Simulation summary

monoclinic hafnium dioxide in P2_1/c, W substitutional on Hf neighboring a Sn substitutional on Hf, charge -2, spin 1, about C1 symmetry, nucleus: O with 2 Hf at 2.05 to 2.09 Å and 1 W at 2.08 Å, 2.08 Å from the atom with the most spin
functional: r²SCAN on HSE06 geometries
remark: in a test radical the isotropic part was over 25% off the all-electron value
a_iso(¹⁷O): -2.25 MHz
anisotropic part b of the ¹⁷O hyperfine interaction (A∥ = a_iso + 2b): -2.63 MHz

antiferrodistortive strontium titanium oxide, Os substitutional on Ti, charge 0, spin 1, about C1 symmetry, nucleus: O with 1 Ti at 1.93 Å, 1 Os at 1.99 Å and 3 Sr at 2.67 to 2.81 Å, 1.99 Å from the atom with the most spin
functional: r²SCAN on HSE06 geometries
remark: some of the distortion may be the host's own; in a test radical the isotropic part was over 25% off the all-electron value
a_iso(¹⁷O): -3.19 MHz
anisotropic part b of the ¹⁷O hyperfine interaction (A∥ = a_iso + 2b): -3.51 MHz

ordered Hf0.5Zr0.5O2 in Pc, W substitutional on Hf neighboring an Al substitutional on Zr, polar orthorhombic phase, Hf and Zr in alternate (001) planes, charge -3, spin 1, about C1 symmetry, nucleus: O with 1 Al at 1.83 Å, 1 W at 2.09 Å and 1 Zr at 2.12 Å, 2.09 Å from the atom with the most spin
functional: PBEsol on HSE06 geometries
a_iso(¹⁷O): -4.26 MHz
anisotropic part b of the ¹⁷O hyperfine interaction (A∥ = a_iso + 2b): -4.75 MHz
∫(ρ↑ − ρ↓) dV over the atom's Voronoi cell: 0.117 electrons

alpha-quartz silicon dioxide in P3_221, Hf substitutional on Si neighboring an As substitutional on Si, charge 0, spin 1/2, about C1 symmetry, nucleus: O with 1 Si at 1.63 Å, 1 As at 1.86 Å and 1 Hf at 2.84 Å, 1.86 Å from the atom with the most spin
functional: DD-PBE0 on HSE06 geometries
remark: this charge is never the stable one
a_iso(¹⁷O): -137 MHz
anisotropic part b of the ¹⁷O hyperfine interaction (A∥ = a_iso + 2b): -39.5 MHz
quadrupolar coupling constant χ of oxygen-17: -5.96 MHz
∫(ρ↑ − ρ↓) dV over the atom's Voronoi cell: 0.228 electrons

rock-salt magnesia, F substitutional on O neighboring a F substitutional on O, charge +1, spin 1/2, about D2h symmetry, nucleus: O with 6 Mg at 2.02 to 2.14 Å, 2.02 Å from the atom with the most spin, mean of 4 alike
functional: PBEsol on HSE06 geometries
remark: this charge is never the stable one
a_iso(¹⁷O): -27.3 MHz
anisotropic part b of the ¹⁷O hyperfine interaction (A∥ = a_iso + 2b): -0.46 MHz
∫(ρ↑ − ρ↓) dV over the atom's Voronoi cell: 0.007 electrons

HfSiO4 in I41/amd, B on Si's site next to P on Si's site, charge -1, spin 1/2, about C1 symmetry, nucleus: O with 1 P at 1.68 Å and 2 Hf at 2.11 to 2.18 Å, 1.68 Å from the atom with the most spin
functional: DFT-HSE06
remark: this charge is never the stable one
a_iso(¹⁷O): -150 MHz
anisotropic part b of the ¹⁷O hyperfine interaction (A∥ = a_iso + 2b): -27.4 MHz
quadrupolar coupling constant χ of oxygen-17: -4.13 MHz
η: 0.57
∫(ρ↑ − ρ↓) dV over the atom's Voronoi cell: 0.172 electrons
integrated s spin density inside the atomic PAW sphere: 0.017 electrons

alpha-Al2O3 in R-3c, Ga on Al's site next to Mg on Al's site, charge +1, spin 1, about C1 symmetry, nucleus: O with 4 Al at 1.88 to 2.05 Å, 7.2 Å from the atom with the most spin
functional: PBEsol on HSE06 geometries
a_iso(¹⁷O): -6.39 MHz
anisotropic part b of the ¹⁷O hyperfine interaction (A∥ = a_iso + 2b): -14.7 MHz
∫(ρ↑ − ρ↓) dV over the atom's Voronoi cell: 0.184 electrons

rutile germanium oxide, Ge-site vacancy neighboring a Sb substitutional on Ge, charge -2, spin 1/2, about C1 symmetry, nucleus: O with 2 Ge at 1.77 to 1.78 Å, 2.94 Å from the atom with the most spin
functional: PBEsol on HSE06 geometries
a_iso(¹⁷O): -4.45 MHz
anisotropic part b of the ¹⁷O hyperfine interaction (A∥ = a_iso + 2b): -8.47 MHz
∫(ρ↑ − ρ↓) dV over the atom's Voronoi cell: 0.055 electrons

baddeleyite (zirconium oxide), O-site vacancy neighboring a Ti substitutional on Zr, charge +1, spin 1/2, on the O site with 3 Zr at a mean 2.09 Å, about C1 symmetry, nucleus: O with 1 Ti at 2.02 Å and 3 Zr at 2.15 to 2.27 Å, 2.02 Å from the atom with the most spin
functional: DD-PBE0 on HSE06 geometries
a_iso(¹⁷O): -0.45 MHz
anisotropic part b of the ¹⁷O hyperfine interaction (A∥ = a_iso + 2b): -3.06 MHz
quadrupolar coupling constant χ of oxygen-17: -0.77 MHz
∫(ρ↑ − ρ↓) dV over the atom's Voronoi cell: 0.018 electrons

monoclinic gallia, interstitial Ga neighboring a N substitutional on O, charge +1, spin 1/2, on the O site with 3 Ga at a mean 1.87 Å, about Cs symmetry, nucleus: O with 3 Ga at 1.81 to 1.94 Å, 4.41 Å from the atom with the most spin, mean of 4 alike
functional: PBEsol on HSE06 geometries
remark: this charge is never the stable one
a_iso(¹⁷O): -9.31 MHz
anisotropic part b of the ¹⁷O hyperfine interaction (A∥ = a_iso + 2b): -0.36 MHz
quadrupolar coupling constant χ of oxygen-17: 5.22 MHz
∫(ρ↑ − ρ↓) dV over the atom's Voronoi cell: 0.004 electrons

cubic Y2O3 in Ia-3, Ni on Y's site, charge -2, spin 1/2, on the Y site with 6 O at a mean 2.28 Å, about C1 symmetry, nucleus: O with 1 Ni at 2.06 Å and 3 Y at 2.22 to 2.29 Å, 2.06 Å from the atom with the most spin
functional: PBEsol on HSE06 geometries
a_iso(¹⁷O): -28.1 MHz
anisotropic part b of the ¹⁷O hyperfine interaction (A∥ = a_iso + 2b): -7.81 MHz
quadrupolar coupling constant χ of oxygen-17: -3.08 MHz
∫(ρ↑ − ρ↓) dV over the atom's Voronoi cell: 0.045 electrons

anatase (titania), vanadium substitutional on Ti, charge 0, spin 1/2, about Cs symmetry, nucleus: O with 1 V at 1.87 Å and 2 Ti at 1.97 to 1.98 Å, 1.87 Å from the atom with the most spin
functional: r²SCAN on HSE06 geometries
remark: in a test radical the isotropic part was over 25% off the all-electron value
a_iso(¹⁷O): 2.51 MHz
anisotropic part b of the ¹⁷O hyperfine interaction (A∥ = a_iso + 2b): -3.70 MHz

Si2N2O in Cmc21, Al on Si's site next to O on N's site, charge -1, spin 1/2, about C1 symmetry, nucleus: O with 2 Si at 1.62 to 1.63 Å, 1.62 Å from the atom with the most spin
functional: DD-PBE0 on HSE06 geometries
remark: this charge is never the stable one
a_iso(¹⁷O): -40.2 MHz
anisotropic part b of the ¹⁷O hyperfine interaction (A∥ = a_iso + 2b): -14.2 MHz
quadrupolar coupling constant χ of oxygen-17: -4.58 MHz
∫(ρ↑ − ρ↓) dV over the atom's Voronoi cell: 0.086 electrons

zirconium orthosilicate (ZrSiO4) in I4_1/amd, interstitial H neighboring interstitial H, charge +1, spin 1/2, about C1 symmetry, nucleus: O with 1 H at 0.99 Å, 1 Si at 1.69 Å and 2 Zr at 2.30 to 2.59 Å, 2.3 Å from the atom with the most spin
functional: PBEsol on HSE06 geometries
remark: this charge is never the stable one
a_iso(¹⁷O): 3.13 MHz
anisotropic part b of the ¹⁷O hyperfine interaction (A∥ = a_iso + 2b): -1.18 MHz
quadrupolar coupling constant χ of oxygen-17: -5.18 MHz
∫(ρ↑ − ρ↓) dV over the atom's Voronoi cell: 0.028 electrons

rutile stannic oxide in P4_2/mnm, Zn substitutional on Sn neighboring a N substitutional on O, charge -2, spin 1/2, about C2v symmetry, nucleus: O with 3 Sn at 2.06 to 2.09 Å, 2.96 Å from the atom with the most spin, mean of 4 alike
functional: r²SCAN on HSE06 geometries
remark: in a test radical the isotropic part was over 25% off the all-electron value
a_iso(¹⁷O): -3.31 MHz
anisotropic part b of the ¹⁷O hyperfine interaction (A∥ = a_iso + 2b): -2.43 MHz